RPBE//rev-vdW-DF2 predicts that the reaction Rh(C2H4)2(acac)(g) + 19/2 O3(g) → Rh(s) + 2 C2H4(g) + 3 CO2(g) + 2 CO(g) + 19/2 O2(g) + 7/2 H2O(g) (acac: acetylacetonate) (remark: this method missed its lab check, putting depositions too far uphill) has an electronic energy of reaction of -31.42 eV, a reaction Gibbs energy at 200 °C with all gaseous species at partial pressures of 1 bar of -38.30 eV, a reaction Gibbs energy at 300 °C with all gaseous species at partial pressures of 1 bar of -39.71 eV and a reaction Gibbs energy at 400 °C with all gaseous species at partial pressures of 1 bar of -41.09 eV.

optB88-vdW//rev-vdW-DF2 gives the reaction RuOF4(g) + SiH(CH3)3(g) → Ru(s) + SiF4(g) + CO(g) + 2 H2(g) + 2 CH3(g) (remark: this method missed its lab check, putting depositions too far uphill) an electronic energy of reaction of -2.94 eV, a reaction Gibbs energy at 200 °C with all gaseous species at partial pressures of 1 bar of -5.97 eV, a reaction Gibbs energy at 300 °C with all gaseous species at partial pressures of 1 bar of -6.49 eV and a reaction Gibbs energy at 400 °C with all gaseous species at partial pressures of 1 bar of -7.01 eV.

RPBE//rev-vdW-DF2 predicts that the reaction 2 AlH3(N(CH3)3)(g) + 2 MoOCl4(g) → Mo(s) + MoO2Cl2(g) + 2 AlCl3(g) + 2 N(CH3)3(g) + 3 H2(g) (remark: this method missed its lab check, putting depositions too far uphill) has an electronic energy of reaction of -5.57 eV, a reaction Gibbs energy at 200 °C with all gaseous species at partial pressures of 1 bar of -8.24 eV, a reaction Gibbs energy at 300 °C with all gaseous species at partial pressures of 1 bar of -8.76 eV and a reaction Gibbs energy at 400 °C with all gaseous species at partial pressures of 1 bar of -9.28 eV.